We ran DFT (r2SCAN) on a neutral S vacancy in CaHfS3 [Pnma] (S-rich) and found that its formation energy E_f is 4.4 eV.
We ran DFT (r2SCAN) on V_O[0] in smithsonite (zinc carbonate) [R-3c] (in the oxygen-rich limit) and found that its formation energy E_f is 4.8 eV.
When V_Y[0] in Pt3 Si1 Y4 [Pm] (in the yttrium-rich limit) is calculated with DFT (r2SCAN), the formation energy E_f is 3.5 eV.
We ran r²SCAN+rVV10 on a neutral Se vacancy in PbGe3Se4 [Pm] (Se-rich) and found that its formation energy E_f is 2.1 eV.
When a neutral La vacancy in LaAg2 [Imma] (La-rich) is calculated with DFT (r2SCAN), the formation energy E_f is 2.5 eV.
We ran DFT (r2SCAN) on a neutral Bi vacancy in Sr4Bi6O19 [I23] (Bi-rich) and found that its formation energy E_f is 7.4 eV.
We ran r²SCANh on a neutral Se vacancy in RhAsSe [P213] (Se-rich) and found that its formation energy E_f is 3.8 eV.
When V_O[0] in In1 O8 P2 Sc1 [C2/m] (in the oxygen-rich limit) is calculated with hybrid DFT (HSE06), the formation energy E_f is 4.2 eV.
When V_Ir[0] in Ir1 Mn1 Si1 [Pnma] (in the iridium-rich limit) is calculated with DFT (r2SCAN), the formation energy E_f is 2.9 eV.
When a neutral O vacancy in Ba2Nb15O32 [R-3] (O-rich) is calculated with DFT (r2SCAN), the formation energy E_f is 5.1 eV.
When V_Si[0] in C3 Si1 Zr4 [P63/mmc] (in the silicon-rich limit) is calculated with DFT (r2SCAN), the formation energy E_f is 1.6 eV.
We ran DFT (r2SCAN) on V_Zn[0] in Au6 Sr2 Zn3 [R-3c] (in the zinc-rich limit) and found that its formation energy E_f is 1.0 eV.
We ran r²SCAN+rVV10 on V_Ag[0] in Ag2 Ge1 Hg1 Te4 [I-4] (in the silver-rich limit) and found that its formation energy E_f is 0.1 eV.
We ran DFT (r2SCAN) on V_Zn[0] in Mg1 O4 Sn1 Zn1 [P4122] (in the zinc-rich limit) and found that its formation energy E_f is 7.4 eV.
When a neutral O vacancy in Al2HfO5 [Cmcm] (O-rich) is calculated with DFT (r2SCAN), the formation energy E_f is 6.5 eV.
When V_O[0] in ilmenite-type cadmium metagermanate (in the oxygen-rich limit) is calculated with hybrid DFT (HSE06), the formation energy E_f is 4.0 eV.